First-principles data

## Sr2SH2 [P-3m1, #164]
GGA-PBEsol results
hole mass (harmonic mean over directions): 0.540 m_e
shear modulus (Hill average): 28.60 GPa
Young's modulus (Hill average): 70.81 GPa
elastic constant C11: 79.48 GPa
elastic constant C12: 23.73 GPa

## AlSiO3 [P-31m, #162], +0.5% biaxial strain parallel to (0001)
r2SCAN meta-GGA results
hole mass (harmonic mean over directions): 0.860 m_e
energy relative to the unstrained cell: 0.640 meV/atom
mean in-plane stress, positive in tension: 2.180 GPa

## Na4HgP2 [R-3m], +1.5% uniaxial strain along [0001]
DFT-LDA results
hole mass (harmonic mean over directions): 0.652 m_e

## YCl3 (yttrium chloride) [Pmmn, #59]
HLE17 results
remark: doubtful
hole mass (harmonic mean over directions): 3.892 m_e

## Sn5Al6 [R-3c, #167]
r²SCAN+D3(BJ) results
hole mass (harmonic mean over directions): 0.097 m_e

## K6SrF8 [R-3, #148]
r2SCAN meta-GGA results
remark: doubtful
hole mass (harmonic mean over directions): 5.297 m_e

## InAl3AsPSb2 [I212121]
r2SCAN meta-GGA results
hole mass (harmonic mean over directions): 0.214 m_e

## Ca4Sr2SeTe5 [C2/m, #12], uniaxially strained by +1% along [010]
r2SCAN meta-GGA results
hole mass (harmonic mean over directions): 0.390 m_e
energy relative to the unstrained cell: 0.554 meV/atom
uniaxial stress, positive in tension: 0.566 GPa

## NbScCaBaO6 [R3, #146]
SOGGA results
hole mass (harmonic mean over directions): 3.276 m_e

## ZrTeSe4 [C2/m], -1.5% biaxial strain in the (100) plane
r²SCAN+D3(BJ) results
hole mass (harmonic mean over directions): 0.184 m_e
energy relative to the unstrained cell: 4.781 meV/atom
mean in-plane stress, positive in tension: -1.913 GPa

## V2TiSrO8 [P-3m1, #164], +3.6% biaxial strain parallel to (11-20)
r2SCAN meta-GGA results
remark: doubtful
hole mass (harmonic mean over directions): 2.104 m_e

## AuRhSe2 [P63/mmc]
LAK results
hole mass (harmonic mean over directions): 1.109 m_e